formula & space group & case & method & remark & result \\
\hline
amorphous In-Ga mixed oxide with a molar In-to-Ga ratio of 1:5 & - & O atom (bonded to 3 Ga; 4.00 Å from the defect) at an O vacancy holding one H (charge +1; as H on metal; the missing O was bonded to 4 Ga; nearest metals Ga at 1.9 Å, Ga at 2.2 Å, Ga at 2.3 Å, Ga at 2.5 Å and Ga at 3.3 Å) & r2SCAN & not checked against measurements; a learned potential made the glass; without the cell's charged background, about 0.2 eV higher per unit of positive charge; with the core hole its sign may differ & initial-state chemical shift of the O 1s binding energy from its mean in the defect-free film -0.68 eV; O 1s binding energy shift in the initial-state approximation, relative to the same atom without the defect 0.29 eV \\
gaseous Fe(C4H6)(CO)2 & - & name: (butadiene)dicarbonyliron & G0W0@ωB97X-D3(BJ)//ωB97X-D3(BJ) & not checked against measurements; a ground state's spin is unsure & binding energy of occupied level 7, counted from the highest, with levels of like energy grouped 9.3 eV; binding energy of occupied level 8, counted from the highest, with levels of like energy grouped 9.7 eV; binding energy of occupied level 9, counted from the highest, with levels of like energy grouped 10.4 eV; binding energy of occupied level 10, counted from the highest, with levels of like energy grouped 11.7 eV; binding energy of occupied level 11, counted from the highest, with levels of like energy grouped 11.8 eV; binding energy of occupied level 12, counted from the highest, with levels of like energy grouped 13.1 eV \\
reduction of neutral [WF5(H2O)] to its monoanion [WF5(H2O)]⁻ in water & - & - & PBE0-D3(BJ)/SMD//B3LYP-D4 with 12 explicit outer waters & the method's mean absolute error on like measurements is 0.19 V; a species often fell apart among outer waters & standard potential E° vs. SHE -0.15 V \\
β-Si3N4(0001) with 6.0 NH2/nm² and 6.0 NH/nm² & - & band of the N-H stretch of hydrogen-bonded NH bonded to two Si (one mode per cell) at the reacting site after the step Ru(chd)(CO)3 → Ru(chd)(CO)2* + CO (chd = 1,3-cyclohexadiene), cell area 1.5 nm² & PBEsol & the product may have lower forms & average length of the bonds undergoing the stretching vibration 1.027 angstrom \\
gaseous SeCl(NiPr2) & - & name: chloro(diisopropylamido)selenium & B2GP-PLYP-D3(BJ)//ωB97X-D3(BJ) & not checked against measurements; the ion is at best metastable & AIE 7.80 eV \\
(101)-oriented alpha-cristobalite SiO2 with a silanol number of 4.9 OH/nm2 (all single silanols) & - & reaction B-O-H* + TiCl4 → B-O-TiCl3* + HCl (next cycle's ligand exchange; following O-H* + BCl3 → O-BCl2* + HCl and then O-BCl2* + H2O → O-BCl(OH)* + HCl and then O-BCl(OH)* + H2O → O-B(OH)2* + HCl; the grafted B is bonded to one O of the surface), 1.63 nm² supercell & rev-vdW-DF2//r2SCAN+rVV10 & not checked against measurements & E(pre-reaction complex) − E(surface) − E(gas-phase reactant) -0.52 eV; ΔE_rxn (separated reactants → separated products) 0.30 eV; reaction energy from separated reactants to separated products at the most favorable site found 0.05 eV; reaction energy from isolated reactants to adsorbed products (before desorption) -0.03 eV; desorption energy E_des of the gaseous product 0.33 eV \\
In_Al point defect close to the interface of amorphous Al2O3 on amorphous In3GaZn2O8 & - & 5.3 Å deep in the a-Al2O3 layer measured from interface 1, bonded to 5 O & HSE06 & one site in one model; shallow levels aren't counted & thermodynamically stable charge state for all Fermi levels in the gap of amorphous In3GaZn2O8 0.00 e \\
aqueous conversion of [Ge(H2PO4)(OH)(H2O)] (trigonal pyramidal, singlet, ligand bound by 1 phosphoryl O, protonated at phosphoryl O ×2) to [Ge(HPO4)(H2O)] (trigonal pyramidal, singlet, ligand bound by 2 phosphoryl O, protonated at phosphoryl O) & - & balanced by liquid water; ligand, in any protonation state: phosphate & r2SCAN-D4/SMD//B3LYP-D4 with no outer waters & not checked against measurements & ΔG°(25 °C) 31.3 kJ mol⁻¹ \\
Mo at one outermost-plane N site of the N-terminated ε-TaN(10-11) slab & - & Mo displaced from the lattice site after relaxation & BEEF-vdW on rescaled rev-vdW-DF2 geometries & the same calculation in rev-vdW-DF2 missed its lab check on pure metals; reference state: metastable, as a structure with a displaced host atom lies over 1 eV lower & E_segr from a like site at 4.8 Å depth to this site (negative if exothermic) -4.99 eV \\
2H-WSe2 & P63/mmc & N on Se's site next to N on Se's site, 2H polytype, at the measured lattice, charge 0, Cs symmetry, local vibrational mode: the 3rd highest of 8, shared by the defect's N and N & RPBE & - & harmonic wavenumber 573 cm^-1 \\
Ni at the Σ9 (111)/(-1-15)[1-10] asymmetric tilt grain boundary in fcc Cu & - & one solute atom per 1.00 nm² & RPBE & only its sign in r2SCAN was checked against measurements & solute-induced change in the work of separation per solute atom in the Rice-Wang model, lowest-energy site on either fracture surface (negative = embrittling) 0.00 eV \\
hexagonal GaN & - & Zn–Zn defect pair (Zn_Ga–Zn_Ga), charge -1, spin 1/2, about Cs symmetry, nucleus: Ga with 4 N at 1.93 to 1.95 Å, 1.93 Å from the atom with the most spin & PBEsol on HSE06 geometries & - & e²qQ/h for ⁶⁹Ga -6.21 MHz; net spin within the atom's Voronoi cell 0.000 electrons \\
monoclinic HfO2 & P21/c, No. 14 & Si–Sn defect pair (Si_Hf–Sn_Hf), charge -1, spin 1/2, about C1 symmetry, nucleus: O with 2 Hf at 2.01 to 2.11 Å and 1 Sn at 2.07 Å, 2.07 Å from the atom with the most spin & r2SCAN on HSE06 geometries & this charge is never the stable one & ¹⁷O quadrupolar coupling constant C_Q -1.98 MHz; net spin within the atom's Voronoi cell 0.061 electrons \\
(0001) GaN capped with HfO2 & - & O atom (bonded to 1 N at 1.48 Å and 2 Hf at 2.35 to 2.40 Å; 1.5 Å from the defect's centre; 0.4 Å into the amorphous HfO2 from the interface at the N face (000-1) of GaN) at an N dangling bond (backed by three Ga) (charge +1; 0.9 Å into the GaN from the interface at the N face (000-1) of GaN) in a stack & HSE06 ΔSCF & atoms' shifts narrowly missed their lab check; one small model of the interface; the defect has rebonded away from its first site & oxygen 1s binding energy minus its average over the interior of the amorphous HfO2 lacking the defect 1.31 eV \\
bare Al(111) & - & C atom (in CO; bonded to O, and to Al of the surface) of the adsorbed product of the step CoCp(CO)2 → Co(C5H5)(CO)* + CO*, coverage 0.91 per nm² & r2SCAN on r2SCAN+rVV10 geometries & the product may have lower forms & ground-state q_Bader(C) 0.59 e; final-state Bader charge of C, including the core-hole charge -0.08 e; change in adsorbate Bader electron population from the ground state to the core-hole state (overestimates electron transfer) 1.12 \\
H-terminated Ge(111) (one H per top Ge atom) with 9.6 H per nm² additionally adsorbed & - & 1.25 nm² surface cell & rev-vdW-DF2//r2SCAN+rVV10 & a rebuilt layer, which a real surface needn't reach; r2SCAN+rVV10 missed its lab check on level shifts & vacuum level shift relative to the unmodified surface, referenced to the electrostatic potential deep in the slab 0.00 eV \\
dissociative (e,2e) reaction of gas-phase TaCl4(OSiH3) leading to neutral TaCl3(OSiH3) and the Cl⁺ ion & - & - & CCSD(T)//ωB97X-D3(BJ) & not checked against measurements & E_th (thermochemical, 0 K) 16.75 eV \\
0.25 ML O(hcp)/Ru(0001)-(2×2) & - & O atom (bonded to S) of intact adsorbed SO2, θ = 0.99 nm⁻² & RPBE ΔSCF on r2SCAN+rVV10 geometries & not checked against measurements & ΔBE(O 1s) vs. O bonded to S in SO2(g) (adsorbate-free surface work function Φ added) -4.61 eV \\
amorphous In-Zn mixed oxide with a molar In-to-Zn ratio of 1:3 & - & O atom (bonded to 4 Zn; 3.26 Å from the defect) (the lower in coupling of 2 such) at an O vacancy with one H 3.5 Å away (charge -1; as H on metal; the missing O was bonded to 1 In and 3 Zn; the metals nearest to the vacant site are Zn at 1.5 Å, Zn at 2.0 Å, Zn at 2.1 Å, In at 2.1 Å and In at 3.5 Å) & LAK on r2SCAN geometries & such values missed their lab check; a learned potential made the glass; it may ionize in a larger cell; metals trap two of the electrons, and in HSE06 such forms are almost never as stable as charge +1 & C_Q (e²qQ/h) of ¹⁷O -1.76 MHz \\
the reaction cyclo[CCCH2CH2CCCHCH]* + O* → cyclo[CCCH2CHCCCHCH]* + OH* on Ir(100) & - & - & harmonic transition-state theory on r2SCAN+rVV10//rev-vdW-DF2 & the same calculation in rev-vdW-DF2 missed its lab check on barriers & log10 of the forward rate constant in site⁻¹ s⁻¹ at 200 °C and unit coverages 1.8; log10 of the forward rate constant in site⁻¹ s⁻¹ at 300 °C and unit coverages 3.8; log10 of the forward rate constant in site⁻¹ s⁻¹ at 400 °C and unit coverages 5.2; log10 k_b (s⁻¹ per site, unit coverages) at 300 °C 2.0 \\
an extra Pt atom in amorphous Si2N2O & - & charge +3, Fermi level at mid-gap, mean over cells' lowest sites & DD-PBE0 on r2SCAN geometries & not checked against measurements; a learned potential made the glass; charge or spin leaves the guest in some cells; the guest binds to a flaw of the glass in some cells & dissolution energy with respect to a free Pt atom 3.11 eV \\
interstitial hydrogen just below the molybdenum (111) surface & - & least tightly bound of 5 adsorbed H per cell (9.7 per nm²), incorporated at its most favorable site 2.15 to 4.3 Å into the slab, with the others kept on the surface & BEEF-vdW on rescaled rev-vdW-DF2 geometries & the same calculation in rev-vdW-DF2 missed its lab check on pure metals & relative energy (on-surface hydrogen taken as zero) 0.95 eV \\
SiO2 on Si0.5Ge0.5(001) strained to Si & - & Si dangling bond (backed by two Si and one Ge, a model of the Pb1 centre) near the interface, 1.0 Å into the Si0.5Ge0.5 from interface 1, total charge -1, reaction: Si-H + H in a bond of the channel → bare Si + H2 & r2SCAN + transition-state theory with a kT/h prefactor & one path at one site in one model; the bonds that change differ from those named; the same calculation in HSE06 missed its lab check & log10 k_f (k_f in s⁻¹, ZPE-corrected) at 125 °C 0.2; log10 k_f (k_f in s⁻¹, ZPE-corrected) at 400 °C 5.6 \\
anatase TiO2(101) covered with 10.3 F per nm² & - & reaction Ti* + 4 F* + 4 SiH4(g) → Ti vacancy + TiH4(g) + 4 SiH3F(g) at a top Ti atom (originally bonded to 4 O and 2 F), 1.16 nm² surface cell & ωB97M-V//r2SCAN+rVV10 & r2SCAN+rVV10 missed its lab check on which materials etch & net reaction energy per atom removed 7.64 eV \\